With r2SCAN+rVV10 with HSE06 band edges, we obtain for vanadium on the germanium site in Ag2GeTeS2 [Imm2] an unpaired electron count at charge 0 of 1 and an unpaired electron count at charge -1 of 2.

Calculations on the (10-1) surface of Au2InGa [P21/m] (ending in half a plane of Ga over Au) with r2SCAN meta-GGA yield a work function Φ of 4.36 eV.